Calculated properties

* MnCo₂Ni₅ (Cmmm): DFT (PBEsol) density ρ 9.152 g/cm3, nearest-neighbor distance averaged over all atoms 2.438 Å, cell parameter a 4.897 Å, cell length b 7.045 Å, c-axis lattice parameter 4.904 Å, average of the 12 shortest interatomic distances from the Co site 2.464 Å
* Zr₂TiGe (Cmcm): DFT (r2SCAN) density ρ 6.616 g/cm3, nearest-neighbor distance averaged over all atoms 2.881 Å, cell parameter a 6.176 Å, cell length b 10.20 Å, c-axis lattice parameter 4.826 Å, average of the 12 shortest interatomic distances from the Zr site 3.011 Å